First-principles data

Calculations on Ti3VSi2Ge2 (Pmmm, #47) (ε_biax = -0.8% in the (001) plane) with DFT-r2SCAN yield a longest V–neighbour distance in the first coordination sphere of 2.882 Å.
With PBE+D3(BJ), we obtain for ordered VW0.5Mo0.5S4 (Pmm2, #25) a longest V–neighbour distance in the first coordination sphere of 2.363 Å.